First-principles data

Fe2Co3Pt3 (space group Pmmm) was studied in r²SCAN, where its Fe-3d N(EF) per eV per Fe atom equals 0.31, its Co-3d N(EF) per eV per Co atom equals 0.58 and its Pt-5d N(EF) per eV per Pt atom equals 0.21.

CaPd8Al4 (space group I4/mmm) was studied in r²SCAN, where its Ca-3d N(EF) per eV per Ca atom equals 0.18, its Pd-4d N(EF) per eV per Pd atom equals 0.19 and its Al-3p N(EF) per eV per Al atom equals 0.34.

Cu2BS3 (space group Cc) was studied in r²SCAN, where its Cu-3d N(EF) per eV per Cu atom equals 0.63, its B-2p N(EF) per eV per B atom equals 0.036 and its S-3p N(EF) per eV per S atom equals 0.58.

Within r²SCAN, NbMnIr6 (space group P-6m2) is found to have a Nb-4d N(EF) per eV per Nb atom of 0.23, a Mn-3d N(EF) per eV per Mn atom of 0.45 and an Ir-5d N(EF) per eV per Ir atom of 0.53.

MgNiPt2 (space group P4/mmm) was studied in r²SCAN, where its Ni-3d N(EF) per eV per Ni atom equals 1.13 and its Pt-5d N(EF) per eV per Pt atom equals 0.29.

Within r²SCAN, Na4Pu3HfS8 (space group R-3m) is found to have a Pu-6d N(EF) per eV per Pu atom of 0.31, a Pu-5f N(EF) per eV per Pu atom of 2.02, a Hf-5d N(EF) per eV per Hf atom of 0.46 and a S-3p N(EF) per eV per S atom of 0.043.

Within r²SCAN, ZrPd9Ga2 (space group P4/mmm) is found to have a Zr-4d N(EF) per eV per Zr atom of 0.31, a Pd-4d N(EF) per eV per Pd atom of 0.55, a Ga-4s N(EF) per eV per Ga atom of 0.11 and a Ga-4p N(EF) per eV per Ga atom of 0.13.

Ti4ZnGa5 (space group P4/m) was studied in r²SCAN, where its Ti-3d N(EF) per eV per Ti atom equals 1.01, its Zn-3d N(EF) per eV per Zn atom equals 0.014, its Ga-4s N(EF) per eV per Ga atom equals 0.018 and its Ga-4p N(EF) per eV per Ga atom equals 0.17.

Pu2H2TeSe (space group P-3m1) was studied in r²SCAN, where its Pu-6d N(EF) per eV per Pu atom equals 0.053, its Pu-5f N(EF) per eV per Pu atom equals 0.92, its H-1s N(EF) per eV per H atom equals 0.005, its Te-5s N(EF) per eV per Te atom equals 0.002, its Te-5p N(EF) per eV per Te atom equals 0.079 and its Se-4p N(EF) per eV per Se atom equals 0.043.

Y3Cu4Ge4 (space group Immm) was studied in r²SCAN, where its Y-4d N(EF) per eV per Y atom equals 0.32, its Cu-3d N(EF) per eV per Cu atom equals 0.082, its Ge-4s N(EF) per eV per Ge atom equals 0.011 and its Ge-4p N(EF) per eV per Ge atom equals 0.17.

HfTiAsP (space group P-6m2) was studied in r²SCAN, where its Hf-5d N(EF) per eV per Hf atom equals 0.38, its Ti-3d N(EF) per eV per Ti atom equals 0.75, its As-4s N(EF) per eV per As atom equals 0.004, its As-4p N(EF) per eV per As atom equals 0.038 and its P-3p N(EF) per eV per P atom equals 0.028.

K3NaRh2O6 (space group C2/m) was studied in r²SCAN, where its Rh-4d N(EF) per eV per Rh atom equals 0.18 and its O-2p N(EF) per eV per O atom equals 0.047.